{"formula": "NbReSi", "sg": "P31m", "case": "As_Si (6-fold site), substituted fraction x = 1/9", "xc": "LAK", "remark": "doubtful: it includes the strain energy of another functional's geometry", "substitution energy [eV]": 1.02}
{"formula": "In2GaSb3", "sg": "P3m1", "case": "Sn_In (site 2 of 2), substituted fraction x = 1/8", "xc": "PET-OMat-S (machine-learned potential)", "substitution energy [eV]": 0.35}
{"formula": "tantalum pentoxide", "sg": "Pbam", "case": "Nb_Ta, substituted fraction x = 1/8", "xc": "PBEsol", "remark": "doubtful", "substitution energy [eV]": 0.44}
{"formula": "cubic strontium titanate", "case": "Ca_Sr, substituted fraction x = 1/8", "xc": "MACE-MPA-0 (machine-learned potential)", "remark": "doubtful: the cell's symmetry or starting geometry may have kept it from a lower structure", "substitution energy [eV]": 0.33}
{"formula": "HfTi4Se10", "sg": "P-3m1", "case": "Sb substituting for Ti (site 2 of 2), 1 in 12", "xc": "PBE+D3(BJ)", "substitution energy [eV]": 3.31}
{"formula": "Ga6P3Sb2As", "sg": "P1", "case": "In_Ga (site 1 of 3), substituted fraction x = 1/18", "xc": "MACE-MPA-0 (machine-learned potential)", "substitution energy [eV]": 0.43}
{"formula": "InGa3Sb4", "sg": "P-43m", "case": "Cd_Ga, substituted fraction x = 1/12", "xc": "PET-MAD-S 1.6 (machine-learned potential)", "substitution energy [eV]": 0.32}
{"formula": "TaMoS3Se", "sg": "P3m1", "case": "Bi_S (site 1 of 3), substituted fraction x = 1/12", "xc": "optB88-vdW", "remark": "doubtful: it includes the strain energy of another functional's geometry", "substitution energy [eV]": 2.53}
{"formula": "mercury sulfide", "sg": "P63mc", "case": "As_S (site 1 of 3), substituted fraction x = 1/18", "xc": "PBE", "remark": "doubtful: it includes the strain energy of another functional's geometry", "substitution energy [eV]": 1.18}
{"formula": "InGa2AlO6", "sg": "R3", "case": "Hg substituting for In, 1 in 4", "xc": "RPBE", "remark": "doubtful: it includes the strain energy of another functional's geometry", "substitution energy [eV]": 3.98}
{"formula": "CsBr", "sg": "I4/mmm", "case": "Te substituting for Br, under -1.5% of biaxial strain in the (001) plane, 1 in 16", "xc": "PET-OMat-S (machine-learned potential)", "substitution energy [eV]": 2.95}
{"formula": "LiScS2", "sg": "R-3m", "case": "O_S, substituted fraction x = 1/26", "xc": "RPBE", "remark": "doubtful: it includes the strain energy of another functional's geometry", "substitution energy [eV]": -2.00}
{"formula": "Pb6SSe3Te2", "sg": "P3m1", "case": "Li_Pb (site 6 of 6), substituted fraction x = 1/18", "xc": "PBEsol", "substitution energy [eV]": -0.40}
{"formula": "Ir4SiGe3", "sg": "R3", "case": "Sb_Si, substituted fraction x = 1/4", "xc": "PBEsol", "substitution energy [eV]": 1.72}
{"formula": "SnSi3", "sg": "R3", "case": "Ga_Sn (site 3 of 3), substituted fraction x = 1/6", "xc": "PET-MAD-S 1.6 (machine-learned potential)", "substitution energy [eV]": -0.13}
{"formula": "InGaSeTe", "sg": "P3m1", "case": "As substituting for Se (next to 3 In), 1 in 8", "xc": "LDA", "remark": "doubtful: it includes the strain energy of another functional's geometry", "substitution energy [eV]": 1.38}
{"formula": "AuCuSb2", "sg": "P-3m1", "case": "Pt substituting for Cu, 1 in 9", "xc": "PBE", "remark": "doubtful: it includes the strain energy of another functional's geometry", "substitution energy [eV]": -0.91}
{"formula": "RbKAs2F12", "sg": "P-1", "case": "Sb_As, substituted fraction x = 1/4", "xc": "PBE", "remark": "doubtful: it includes the strain energy of another functional's geometry", "substitution energy [eV]": -0.33}
{"formula": "CaGaGe", "sg": "P63/mmc", "case": "As_Ge, substituted fraction x = 1/12", "xc": "PBEsol", "substitution energy [eV]": -0.06}
{"formula": "antifluorite magnesium plumbide", "case": "In_Mg, substituted fraction x = 1/16", "xc": "r2SCAN", "substitution energy [eV]": 0.88}
{"formula": "titanium nitride", "sg": "I4/mmm", "case": "C_N, +0.75% (001) epitaxial strain, dopant fraction 1/16", "xc": "PET-MAD-S 1.6 (machine-learned potential)", "substitution energy [eV]": 1.58}
{"formula": "Si3Se2O4", "sg": "C2", "case": "Ge_Si (4-fold site), substituted fraction x = 1/9", "xc": "r²SCAN+rVV10", "remark": "doubtful: it includes the strain energy of another functional's geometry", "substitution energy [eV]": 1.98}
{"formula": "3C-silicon carbide", "sg": "F-43m", "case": "P_Si, substituted fraction x = 1/16", "xc": "PBE+D3(BJ)", "remark": "doubtful: it includes the strain energy of another functional's geometry", "substitution energy [eV]": 1.36}
{"formula": "Mg3Au", "sg": "P63/mmc", "case": "Cu_Au, substituted fraction x = 1/8", "xc": "PBEsol", "remark": "doubtful: it includes the strain energy of another functional's geometry", "substitution energy [eV]": 1.60}
{"formula": "Nb4AsP3", "sg": "Cc", "case": "Ge_P (site 2 of 3), substituted fraction x = 1/12", "xc": "r2SCAN", "remark": "doubtful: it includes the strain energy of another functional's geometry", "substitution energy [eV]": 1.80}
{"formula": "antimony sulfoiodide", "sg": "Pnma", "case": "Se_I, substituted fraction x = 1/8", "xc": "LDA", "remark": "doubtful: it includes the strain energy of another functional's geometry", "substitution energy [eV]": 2.09}
{"formula": "RuCoNi2Si8", "sg": "P2/m", "case": "Zn_Ni (site 2 of 2), substituted fraction x = 1/4", "xc": "PET-OMat-S (machine-learned potential)", "substitution energy [eV]": 2.41}
{"formula": "NaCu2", "sg": "Fd-3m", "case": "Zr_Na, substituted fraction x = 1/8", "xc": "MACE-MPA-0 (machine-learned potential)", "substitution energy [eV]": -0.05}
{"formula": "In4As3P", "sg": "P-43m", "case": "Ge_P, substituted fraction x = 1/4", "xc": "LDA", "remark": "doubtful: it includes the strain energy of another functional's geometry", "substitution energy [eV]": 1.09}
{"formula": "TaMoN2", "sg": "P3", "case": "Sn_Mo (site 2 of 3), substituted fraction x = 1/9", "xc": "r²SCAN+SOC", "remark": "doubtful: it includes the strain energy of another functional's geometry", "substitution energy [eV]": 3.34}
{"formula": "Ti2MnOs", "sg": "Fm-3m", "case": "Co_Mn, substituted fraction x = 1/8", "xc": "r²SCAN+rVV10", "remark": "doubtful: it includes the strain energy of another functional's geometry", "substitution energy [eV]": -0.48}
{"formula": "CdZnO2", "sg": "P-4m2", "case": "Al substituting for Zn, 1 in 8", "xc": "PBE+D3(BJ)", "remark": "doubtful: it includes the strain energy of another functional's geometry", "substitution energy [eV]": -3.87}